saddle point for the gas-phase PtCl2(CO)2 + HBr → PtBrCl(CO)2 + HCl protonolysis reaction, singlet reaction channel; ωB97X-D3(BJ); Pt···Cl separation in the bond undergoing cleavage 2.53 angstrom; Mayer bond order (MBO) of the Pt–Cl bond being broken 0.46; H···Br separation in the bond undergoing cleavage 1.73 angstrom; Mayer bond order (MBO) of the H–Br bond being broken 0.43; length of the forming Pt–Br bond 2.76 angstrom; Mayer bond order of the forming Pt-Br bond 0.38